{"compound": "Ga2AlSb3", "space_group": "#6", "system": "uniaxially strained by -1% along [001]", "method": "r²SCAN", "longest distance from Sb to its first shell of neighbours [Å]": 2.668, "mean transverse strain [%]": 0.194}
{"compound": "Ta3SbO10", "space_group": "Pm", "system": "+2.25% uniaxial strain along [010]", "method": "GGA-PBE", "longest distance from Sb to its first shell of neighbours [Å]": 2.161, "mean transverse strain [%]": -0.114}
{"compound": "AuAg8In2Sb", "space_group": "#38", "method": "GGA-PBE", "longest distance from Sb to its first shell of neighbours [Å]": 3.286}
{"compound": "SbGaS2Te", "space_group": "#44", "system": "at 1 GPa", "method": "r²SCAN", "longest distance from Sb to its first shell of neighbours [Å]": 2.835, "change in volume [%]": -4.812}
{"compound": "Ga2AlAs2Sb", "space_group": "Imm2", "system": "+2.25% uniaxial strain along [100]", "method": "r²SCAN", "longest distance from Sb to its first shell of neighbours [Å]": 2.626, "mean transverse strain [%]": -0.520}
{"compound": "In2GaAlSbAs3", "space_group": "#25", "system": "uniaxially strained by -2% along [010]", "method": "GGA-PBEsol", "longest distance from Sb to its first shell of neighbours [Å]": 2.753, "mean transverse strain [%]": 0.534}
{"compound": "Au2PbPSb", "space_group": "Amm2", "system": "+3.6% uniaxial strain along [010]", "method": "GGA-PBEsol", "longest distance from Sb to its first shell of neighbours [Å]": 2.567, "mean transverse strain [%]": -0.475}
{"compound": "Ga3PAsSb", "space_group": "#44", "method": "GGA-PBEsol", "longest distance from Sb to its first shell of neighbours [Å]": 2.590}
{"compound": "InGaAsSb", "space_group": "Pmm2", "system": "+1.6% biaxial strain in the (100) plane", "method": "GGA-PBEsol", "longest distance from Sb to its first shell of neighbours [Å]": 2.791, "strain normal to the (100) plane [%]": -0.983}
{"compound": "In4Al2P5Sb", "space_group": "#6", "system": "uniaxially strained by -3% along [001]", "method": "GGA-PBEsol", "longest distance from Sb to its first shell of neighbours [Å]": 2.739, "mean transverse strain [%]": 0.727}
{"compound": "super-Cmcm InSb", "system": "uniaxially strained by -0.8% along [001]", "method": "GGA-PBEsol", "longest distance from Sb to its first shell of neighbours [Å]": 3.599, "mean transverse strain [%]": 0.156}
{"compound": "Bi2SbGaTe6", "space_group": "#8", "system": "under biaxial strain of -0.75% in the (100) plane", "method": "rev-vdW-DF2", "longest distance from Sb to its first shell of neighbours [Å]": 3.298, "strain normal to the (100) plane [%]": 0.897}
{"compound": "Ag4Cu5Sn2Sb", "space_group": "#8", "system": "under biaxial strain of -3% in the (001) plane", "method": "GGA-PBEsol", "longest distance from Sb to its first shell of neighbours [Å]": 2.887, "strain normal to the (001) plane [%]": 4.610}
{"compound": "ordered In0.5Al0.5Sb", "space_group": "#8", "system": "uniaxially strained by -2% along [001]", "method": "GGA-PBEsol", "longest distance from Sb to its first shell of neighbours [Å]": 2.820, "mean transverse strain [%]": 0.636}
{"compound": "CoNiSb6", "space_group": "#12", "system": "under biaxial strain of -1% in the (001) plane", "method": "GGA-PBE", "longest distance from Sb to its first shell of neighbours [Å]": 2.590, "strain normal to the (001) plane [%]": 0.739}
{"compound": "Ge2Sb2Se2Te3", "space_group": "Cm", "system": "+0.5% uniaxial strain along [100]", "method": "r²SCAN", "longest distance from Sb to its first shell of neighbours [Å]": 3.325, "mean transverse strain [%]": -0.034}